Computed values

KSrNb$_2$O$_6$ in Cmmm, substitutional N impurity at the O site (N$_{O}$) (site 1 of 2), 1 in 18 / r²SCAN / unit-cell parameter a: 8.036 Å / unit-cell parameter b: 8.031 Å / unit-cell parameter c: 4.024 Å / mean dopant-site bond length (CN = 2): 1.935 Å / per-atom volume change ΔV/V$_0$: 0.271 %